Compound, Case, Functional, Remark, Distance from the Co solute to the nearest Ti atom [Å], Distance from the Co solute to the nearest Mo atom [Å], Bader charge of the cobalt solute [e], Hirshfeld magnetic moment of the cobalt solute [Bohr magnetons], Voronoi cell volume of the Co solute [Å^3]
Co at the Mo(001)/TiN(001) coincidence interface, "most stable site, solute coverage 1 atom per 0.79 nm², 8:9 coincidence cell, 45° rotation, TiN strained -0.7% and -0.7%", r2SCAN, "an idealized interface, with no sites tried inside the TiN", 2.27, 2.58, -0.86, 0.00, 14.0